* SnSi2Ge2 (Cm), at 1 GPa: r²SCAN lowest optical phonon at the zone centre (negative if imaginary) 60.29 cm⁻¹
* L12 PtNi3, +1.5% biaxial strain in the (001) plane, other dimensions held: r²SCAN lowest optical phonon at the zone centre (negative if imaginary) 141.1 cm⁻¹
* GaSe (No. 194), on the lattice of GaS: LDA lowest optical phonon at the zone centre (negative if imaginary) 34.48 cm⁻¹
* Rb2BaPtO4 (No. 119), on the lattice of K2BaPtO4: r²SCAN lowest optical phonon at the zone centre (negative if imaginary) 45.91 cm⁻¹
* HfS3 (No. 11), +4.5% uniaxial strain along [010], other dimensions held: HSE06+D3 lowest optical phonon at the zone centre (negative if imaginary) 67.84 cm⁻¹
* ordered Rb0.5Na0.5ZnP (No. 99): r2SCAN+D4 lowest optical phonon at the zone centre (negative if imaginary) 78.00 cm⁻¹
* SrGe2Te3 (No. 164): HSE06 lowest optical phonon at the zone centre (negative if imaginary) -62.05 cm⁻¹
* Ni3FeAl4 (No. 123): PBEsol lowest optical phonon at the zone centre (negative if imaginary) 124.2 cm⁻¹
* LiHg2TlSe2O2 (No. 5): r²SCAN lowest optical phonon at the zone centre (negative if imaginary) 37.12 cm⁻¹
* IrAl5 (Pmmm): HSE06 lowest optical phonon at the zone centre (negative if imaginary) 107.6 cm⁻¹
* Hf2AlSi2 (No. 71), +1.6% biaxial strain in the (010) plane: PET-MAD-S 1.6 (machine-learned potential) lowest optical phonon at the zone centre (negative if imaginary) 85.59 cm⁻¹
* POCl (No. 129): rev-vdW-DF2 lowest optical phonon at the zone centre (negative if imaginary) -336.0 cm⁻¹